Calculated properties

* InGaZnO$_{4}$ with an amorphous structure, O atom (bonded to 2 In and 1 Zn; 3.01 Å from the defect) at an O vacancy (charge +2; the missing O was bonded to 1 In, 1 Ga and 1 Zn; nearest metals In at 2.1 Å, Ga at 2.3 Å, Zn at 2.4 Å, In at 3.0 Å and In at 3.4 Å): r2SCAN meta-GGA (remark: not checked against measurements; a learned potential made the glass; without the cell's charged background, about 0.2 eV higher per unit of positive charge; with the core hole its sign may differ) initial-state O 1s core-level shift (CLS) from the mean O binding energy in the defect-free film -0.19 eV, initial-state O 1s core-level shift (CLS) from the same atom's binding energy in the pristine structure 0.36 eV